DFT results

P substituting for O in Li3SrNb4O12 [Im-3] (1 in 24) was studied in r²SCAN+D3(BJ)-ATM, where its ΔE_sub equals 6.4 eV.
The neutral V_C defect (next to 3 Hf and 3 Ta) in Hf3Ta4NbC8 [No. 10] (32-atom cell) was studied in hybrid DFT (HSE06), where its density of electronic states g(E) within roughly 0.4 eV on either side of the Fermi level equals 0.259 states/eV per atom.
Within DFT (PBEsol), the (11-20) surface of SrPdF6 [R-3m] (14.5 Å film) is found to have a surface energy of 0.2 J/m^2.
Within DFT (r2SCAN), the neutral Hg_i defect in beta-Hg (32-atom cell) (remark: doubtful) is found to have a density of electronic states g(E) within roughly 0.4 eV on either side of the Fermi level of 0.184 states/eV per atom.
Pb2CdTe3 [No. 71] was studied in hybrid DFT (HSE06), where its V/N equals 32 Å³ per atom.
Within vdW-DF-C09, the La_Ba defect in Ba3Mg4Zn4 [No. 121] (1 in 9) is found to have a density of electronic states g(E) within roughly 0.4 eV on either side of the Fermi level of 0.785 states/eV per atom.
CaGe2O5 [No. 55] was studied in r²SCAN0, where its theoretical largest gap near EF equals 5.956 eV and its theoretical energy separation between the highest filled and lowest empty states equals 5.956 eV.
Ag2Cu3Al8 [Cmmm] was studied in MACE-MPA-0 (machine-learned potential), where its bulk modulus equals 87 GPa.